Within r²SCAN, a random alloy of Co$_2$Mn$_{0.75}$Nb$_{0.25}$Ga (Fm$\bar{3}$m) is found to have an average volume per atom of 11.8 A^3/atom.
Within r²SCAN+rVV10, As$_4$Se$_3$ (R$\bar{3}$m) is found to have an average volume per atom of 22.9 A^3/atom.
Within r²SCAN, Y2C3 (I-43d) is found to have an average volume per atom of 14.0 A^3/atom.
ZrFe$_4$P$_2$ (P4$_2$/mnm) was studied in r²SCAN, where its average volume per atom equals 12.8 A^3/atom.
perovskite CrPuO$_3$ was studied in r²SCAN, where its average volume per atom equals 11.4 A^3/atom.
Within r²SCAN, a random alloy of Ta$_{0.5}$Ho$_{0.5}$B$_2$ (P6/mmm) is found to have an average volume per atom of 10.2 A^3/atom.
A random alloy of Nb$_{0.5}$Ta$_{0.5}$S$_2$ (P6$_3$/mmc) was studied in r²SCAN+rVV10, where its average volume per atom equals 19.6 A^3/atom.
Within r²SCAN+rVV10, a random alloy of Pb$_{0.625}$V$_{0.375}$O (P4/nmm) (remark: The cell didn't keep the structure that is given, since its atoms moved up to 1.7 Å from their sites, so its values are those of a distorted form) is found to have an average volume per atom of 17.4 A^3/atom.
Within r²SCAN+U, a random alloy of Ni0.375Mg0.625WO4 (P2/c) is found to have an average volume per atom of 10.8 A^3/atom.
TaRhS$_4$ (Pmn2$_1$) was studied in r²SCAN+rVV10, where its average volume per atom equals 19.3 A^3/atom.
Within r²SCAN+rVV10, Th$_8$Tc$_3$Te$_4$S (R$\bar{3}$m) is found to have an average volume per atom of 29.0 A^3/atom.
Li$_2$PtBr$_5$ (Cmcm) was studied in r²SCAN+rVV10, where its average volume per atom equals 26.0 A^3/atom.